First-principles data

r²SCAN run on absorbed moisture (a single H2O, molecular or as two -OH groups) in low-density amorphous InGaZnO4 at 4.75 g/cc, at a site beside a void where it rests at charge 0 as two hydroxyls, with O bonded to Zn at 2.08 Å, In at 2.22 Å, Zn at 2.23 Å, and O bonded to Zn at 2.01 Å, In at 2.36 Å, In at 2.37 Å, Fermi level at the conduction band minimum, against water vapour (remark: a learned potential made the glass; not checked against measurements, and a related check on crystals missed; without dispersion; one site in one model) finished: energy required to form the defect in charge state 0 = -1.68 eV